Computed values

With r²SCAN, we obtain for MnO<sub>6</sub>Si<sub>2</sub> [C2/c] a mass density of 3.53 g/cm^3, an energy above the lowest-energy combination of other phases of 93 meV/atom and a cohesive energy per atom of 5.86 eV per atom. With r²SCAN, we obtain for Ca<sub>2</sub>CeLiS<sub>3</sub>Se [Cmcm] a mass density of 3.67 g/cm^3, an energy above the lowest-energy combination of other phases of 52 meV/atom and a cohesive energy per atom of 4.83 eV per atom. With r²SCAN, we obtain for ScMgAu2 [Fm-3m] a mass density of 10.47 g/cm^3, an energy above the lowest-energy combination of other phases of -19 meV/atom, a cohesive energy per atom of 3.93 eV per atom and a density of states at the Fermi energy of 0.47 per eV per atom. With r²SCAN, we obtain for B2 PtSc a mass density of 11.25 g/cm^3, a cohesive energy per atom of 6.16 eV per atom and a density of states at the Fermi energy of 0.543 per eV per atom. Calculations on CSi [R-3m] with r²SCAN yield a mass density of 3.04 g/cm^3 and a cohesive energy per atom of 6.06 eV per atom. Experimentally, CSi (hexagonal, P63mc) has a density of 3.2 g/cm³ (300 K). Experimentally, CSi (phase not stated) has a cohesive energy of 1230 kJ/mol, or 6.374 eV per atom (enthalpy of atomization). Calculations on BaO<sub>5</sub>Ra<sub>4</sub> [I4/m] with r2SCAN+rVV10 yield a mass density of 8.20 g/cm^3, an energy above the lowest-energy combination of other phases of 6 meV/atom and a cohesive energy per atom of 4.96 eV per atom. Calculations on Nb10Co2Pt3 [Pmn21] with r²SCAN yield a mass density of 11.00 g/cm^3, an energy above the lowest-energy combination of other phases of 27 meV/atom, a cohesive energy per atom of 6.41 eV per atom and a density of states at the Fermi energy of 0.81 per eV per atom. Calculations on Ti9O4N7 [P-3m1] with r²SCAN yield a mass density of 4.81 g/cm^3, an energy above the lowest-energy combination of other phases of 62 meV/atom, a cohesive energy per atom of 6.65 eV per atom and a density of states at the Fermi energy of 0.40 per eV per atom. With r²SCAN, we obtain for AlGa<sub>7</sub>P<sub>8</sub> [F-43m] a mass density of 3.91 g/cm^3, an energy above the lowest-energy combination of other phases of 1 meV/atom and a cohesive energy per atom of 3.71 eV per atom. With r2SCAN+rVV10, we obtain for ClKO<sub>2</sub>Te<sub>2</sub>Th<sub>2</sub> [P4/nmm] a mass density of 6.92 g/cm^3, an energy above the lowest-energy combination of other phases of 43 meV/atom and a cohesive energy per atom of 5.90 eV per atom. With r²SCAN, we obtain for Be<sub>2</sub>MgN<sub>2</sub> [P-3m1] a mass density of 3.09 g/cm^3, an energy above the lowest-energy combination of other phases of -93 meV/atom and a cohesive energy per atom of 4.99 eV per atom. With r²SCAN, we obtain for ErScNi [Pm] a mass density of 7.36 g/cm^3, an energy above the lowest-energy combination of other phases of 10 meV/atom and a density of states at the Fermi energy of 0.98 per eV per atom. With r²SCAN, we obtain for N<sub>3</sub>O<sub>6</sub>Ti<sub>7</sub> [P-31m] a mass density of 4.82 g/cm^3, an energy above the lowest-energy combination of other phases of 13 meV/atom, a cohesive energy per atom of 6.71 eV per atom and a density of states at the Fermi energy of 0.42 per eV per atom. With r2SCAN+rVV10, we obtain for CsF<sub>8</sub>Ga<sub>3</sub> [P4/nmm] a mass density of 4.63 g/cm^3, an energy above the lowest-energy combination of other phases of 42 meV/atom and a cohesive energy per atom of 4.22 eV per atom. Calculations on Rb5Li4CuMg2Zn3TeS9 [P1] with r2SCAN+rVV10 yield a mass density of 3.49 g/cm^3, an energy above the lowest-energy combination of other phases of 26 meV/atom and a cohesive energy per atom of 3.46 eV per atom. Calculations on B<sub>2</sub>O<sub>3</sub>Ti<sub>5</sub> [Cmmm] with r²SCAN yield a mass density of 5.11 g/cm^3, an energy above the lowest-energy combination of other phases of 100 meV/atom, a cohesive energy per atom of 6.38 eV per atom and a density of states at the Fermi energy of 0.51 per eV per atom. Calculations on Ba<sub>2</sub>C<sub>6</sub>O [P-3m1] with r²SCAN yield a mass density of 4.66 g/cm^3, an energy above the lowest-energy combination of other phases of 41 meV/atom, a cohesive energy per atom of 6.53 eV per atom and a density of states at the Fermi energy of 0.16 per eV per atom. Calculations on Fe<sub>2</sub>MoO<sub>12</sub>W<sub>2</sub> [P2<sub>1</sub>/c] with r2SCAN+U yield a mass density of 4.55 g/cm^3 and an energy above the lowest-energy combination of other phases of 29 meV/atom. Calculations on As<sub>4</sub>CoFe [P2/m] with r²SCAN yield a mass density of 7.49 g/cm^3, an energy above the lowest-energy combination of other phases of 18 meV/atom, a cohesive energy per atom of 3.69 eV per atom and a density of states at the Fermi energy of 0.12 per eV per atom. With r²SCAN, we obtain for LuNaO<sub>8</sub>W<sub>2</sub> [I-4] a mass density of 7.83 g/cm^3, an energy above the lowest-energy combination of other phases of 6 meV/atom and a cohesive energy per atom of 6.39 eV per atom. With r²SCAN, we obtain for BiKO<sub>2</sub> [C2/c] a mass density of 6.09 g/cm^3, an energy above the lowest-energy combination of other phases of -42 meV/atom and a cohesive energy per atom of 3.70 eV per atom. Calculations on Al<sub>2</sub>NiRh [P4/mmm] with r2SCAN+rVV10 yield a mass density of 7.20 g/cm^3, an energy above the lowest-energy combination of other phases of 25 meV/atom, a cohesive energy per atom of 5.44 eV per atom and a density of states at the Fermi energy of 0.39 per eV per atom. Calculations on GaK<sub>4</sub>N<sub>4</sub>Nb [Pban] with PBEsol yield a mass density of 3.44 g/cm^3 and an energy above the lowest-energy combination of other phases of 101 meV/atom. Calculations on CaIn<sub>2</sub>S<sub>4</sub> [Cccm] with r²SCAN yield a mass density of 3.86 g/cm^3, an energy above the lowest-energy combination of other phases of 41 meV/atom and a cohesive energy per atom of 3.88 eV per atom. Measurements on CaIn2S4 (spinel, Fd-3m) find a density of 4.198 g/cm³ (X-ray density).